Calculated properties

Formula, Space group, Case, Method, Remark, "Near-Fermi-level density of states (DOS, window half-width ≈ 0.4 eV) [states/eV per atom]"
Ag3TlGa2Se6, C2/m, -, vdW-DF, -, 0.412
C4N5Se3, P-1, ε_biax = +1% in the (001) plane, rVV10, "doubtful: the average over energy may be far from the value at the Fermi level itself, and can even change the other way", 0.193